formula; symmetry; case; functional; remark; E_surf [J m-2]
(10-10) Al1 La3 Pd6 Zn2 surface; P-3m1; slab thickness = 14.7 Å; hybrid DFT (HSE06); doubtful: it includes the strain energy of another functional's geometry; 0.91